Simulation summary

According to WC, Ni1 Pt1 Sn2 (P-3m1, no. 164) (in the NiPtBi2 lattice) has an electronic density of states near the Fermi level (within about 0.2 eV) of 0.508 states/eV per atom and a mean Fermi velocity ⟨vF⟩ of 7.517 10⁵ m/s.
At the DFT-r2SCAN level, Ba1 Cu2 Rh1 (R3m, no. 160) shows an electronic density of states near the Fermi level (within about 0.2 eV) of 0.455 states/eV per atom, a mean Fermi velocity ⟨vF⟩ of 5.583 10⁵ m/s, a directionally averaged bare plasma frequency of 4.301 eV, a Drude ħω_p (ab-plane component) of 5.004 eV, a ħω_p,c of 2.327 eV and an orientation-averaged ρλ product of 15.79 10⁻¹⁶ Ω m².
According to PBEsol+SOC, Ca1 In1 Li2 S4 (I-42m, no. 121) (in the CaAg2InS4 lattice) has an electronic density of states near the Fermi level (within about 0.2 eV) of 0.926 states/eV per atom.
At the mBEEF level, Zr6AlN (R-3) shows an electronic density of states near the Fermi level (within about 0.2 eV) of 0.861 states/eV per atom.
According to vdW-DF2, Al2 Cu1 Pt1 (P-6m2, no. 187) has an electronic density of states near the Fermi level (within about 0.2 eV) of 0.327 states/eV per atom.
At the WC level, Ba1 Y1 (P-3m1, no. 164) shows an electronic density of states near the Fermi level (within about 0.2 eV) of 1.455 states/eV per atom.
At the PBEsol+U+SOC level, PbRu2O6 (P-31m) (on the lattice of PbMn2O6) shows an electronic density of states near the Fermi level (within about 0.2 eV) of 0.626 states/eV per atom.
At the WC level, ZrPt2Ni (P4/mmm) shows an electronic density of states near the Fermi level (within about 0.2 eV) of 0.273 states/eV per atom and a mean Fermi velocity ⟨vF⟩ of 2.633 10⁵ m/s.
According to r2SCAN+D3(BJ), Pt2 S1 Se5 Ta1 (P3m1, no. 156) (external pressure of 2 GPa) has an electronic density of states near the Fermi level (within about 0.2 eV) of 0.272 states/eV per atom.
According to MGGAC, F3 O1 W1 (Cmcm, no. 63) (+2.4% biaxial strain parallel to (100)) has an electronic density of states near the Fermi level (within about 0.2 eV) of 0.684 states/eV per atom.
At the DFT-r2SCAN level, Cd6 Ga2 N1 (Fm-3m, no. 225) shows an electronic density of states near the Fermi level (within about 0.2 eV) of 0.343 states/eV per atom.
At the optB88-vdW level, Ge1 Nb1 Ti1 (P-62m, no. 189) shows an electronic density of states near the Fermi level (within about 0.2 eV) of 0.801 states/eV per atom.
At the HSEsol level, WNb (P21/m) (on the lattice of TaNb) shows an electronic density of states near the Fermi level (within about 0.2 eV) of 0.669 states/eV per atom and a mean Fermi velocity ⟨vF⟩ of 5.868 10⁵ m/s.
According to r2SCAN+SOC, Ge2 Sn1 (I4_1/amd, no. 141) has an electronic density of states near the Fermi level (within about 0.2 eV) of 0.044 states/eV per atom.
According to DFT-PBEsol, B2 PdCu (Pm-3m) (-1.5% biaxial strain in the (111) plane) has an electronic density of states near the Fermi level (within about 0.2 eV) of 0.937 states/eV per atom, a mean Fermi velocity ⟨vF⟩ of 3.229 10⁵ m/s, a strain energy Es of 6.754 meV per atom and a mean in-plane normal stress in the tension-positive convention of -5.666 GPa.
At the DFT-r2SCAN level, Al1 Nb1 Ni1 Ru1 (I-4m2, no. 119) (external pressure of 4 GPa) shows an electronic density of states near the Fermi level (within about 0.2 eV) of 0.582 states/eV per atom and a mean Fermi velocity ⟨vF⟩ of 2.474 10⁵ m/s.
At the BLYP level, As1 Ir2 La1 Si1 (I4mm, no. 107) shows an electronic density of states near the Fermi level (within about 0.2 eV) of 0.537 states/eV per atom.
At the MN15-L level, B1 Pd2 (Pnnm, no. 58) (uniaxial strain ε = +2% along [001]) shows an electronic density of states near the Fermi level (within about 0.2 eV) of 0.260 states/eV per atom.
At the rSCAN level, Hf1 V1 W2 (F-43m, no. 216) shows an electronic density of states near the Fermi level (within about 0.2 eV) of 1.195 states/eV per atom and a mean Fermi velocity ⟨vF⟩ of 4.763 10⁵ m/s.
At the LDA (VWN) level, YMg2Si2 (C2/m) shows an electronic density of states near the Fermi level (within about 0.2 eV) of 0.402 states/eV per atom.
According to DFT-PBEsol, Ag5 W1 (R32, no. 155) (remark: doubtful: the cells may be in different spin or electronic states, so their differences needn't come from the stated change) has an electronic density of states near the Fermi level (within about 0.2 eV) of 0.983 states/eV per atom, a directionally averaged bare plasma frequency of 2.697 eV, a Drude ħω_p (ab-plane component) of 2.381 eV, a ħω_p,c of 3.239 eV, an orientation-averaged ρλ product of 13.69 10⁻¹⁶ Ω m² and an in-plane ρλ product of 17.46 10⁻¹⁶ Ω m².
At the DFT-r2SCAN level, Hf1 Mo1 N2 Zr1 (R3m, no. 160) shows an electronic density of states near the Fermi level (within about 0.2 eV) of 0.431 states/eV per atom, a directionally averaged bare plasma frequency of 4.521 eV, a Drude ħω_p (ab-plane component) of 4.300 eV, a ħω_p,c of 4.932 eV, an orientation-averaged ρλ product of 12.73 10⁻¹⁶ Ω m² and an in-plane ρλ product of 13.58 10⁻¹⁶ Ω m².
According to r2SCAN+rVV10, Ag1 Au1 In1 Sn1 (I-4m2, no. 119) has an electronic density of states near the Fermi level (within about 0.2 eV) of 0.353 states/eV per atom.
According to DFT-HSE06, B1 In1 Ta1 Ti2 (P4/mmm, no. 123) has an electronic density of states near the Fermi level (within about 0.2 eV) of 0.493 states/eV per atom, a Hill shear modulus of 97.71 GPa, a polycrystalline Young's modulus (Hill) of 243.2 GPa, an elastic stiffness c11 of 318.4 GPa, an elastic stiffness c12 of 64.95 GPa and an elastic stiffness c13 of 73.79 GPa.